[vdW-DF] rhombohedral YSc₄N₅ [R3̄m], carbon incorporated on the nitrogen sublattice (CN) (site 3 of 3), 6.67% C (remark: doubtful): net magnetic moment of the simulation cell (spin only) = 0.000 μ_B, largest atomic spin magnetic moment = 0.000 μ_B
[DFT-PBE] monoclinic GaAl₃B₂N₆ [Cm], neutral missing aluminum atom (VAl) (site 2 of 3), 36-atom cell: net magnetic moment of the simulation cell (spin only) = 3.001 μ_B, largest atomic spin magnetic moment = 0.501 μ_B
[DFT-r2SCAN] trigonal In₂AsSb [P3m1], neutral antimony-on-indium antisite (SbIn) (next to 1 As and 3 Sb), 36-atom cell (remark: doubtful): net magnetic moment of the simulation cell (spin only) = 0.485 μ_B, largest atomic spin magnetic moment = 0.073 μ_B
[DFT-PBE] CsHgF3 [P4/mmm], neutral H interstitial, under +2% of biaxial strain in the (001) plane, 30-atom cell: net magnetic moment of the simulation cell (spin only) = 1 μ_B
[DFT (LDA)] cubic nickel [Fm3̄m], indium at a substitutional site (InNi), 12.5% In (remark: doubtful): net magnetic moment of the simulation cell (spin only) = 2.448 μ_B
[DFT-PBEsol] zinc-blende AlAs [F-43m], neutral Al vacancy, 54-atom cell (remark: doubtful: the moment doesn't fit the electron count, so bands are partly filled on this k-mesh): net magnetic moment of the simulation cell (spin only) = 1.25 μ_B, largest atomic spin magnetic moment = 0.240 μ_B
[DFT-r2SCAN] Hf₂ZrS₂Se₄, niobium incorporated on the hafnium sublattice (NbHf) (next to 1 S and 5 Se) in a sheet, 1 in 6 (remark: doubtful): net magnetic moment of the simulation cell (spin only) = 1 μ_B, largest atomic spin magnetic moment = 0.468 μ_B
[DFT-PBE] monoclinic SnGeSi₄N₈ [Pm], carbon incorporated on the nitrogen sublattice (CN) (site 3 of 8), 1 in 16: net magnetic moment of the simulation cell (spin only) = 0.999 μ_B, largest atomic spin magnetic moment = 0.360 μ_B